Calculated properties

amorphous silicon boron magnesium oxynitride (Si0.65B0.2Mg0.15O1.026N0.483) by r2SCAN+rVV10 (remark: a learned potential made the glass) -> mean bond length 1.694 Å, ΔEf -2.22 eV/atom